Simulation summary

At the DFT (r2SCAN) level, UAs (R-3m, rhombohedral) shows an energy given off on taking up solid Fe of 0.00 eV per atom and a mass that the first step takes up as Fe of 0.0 %.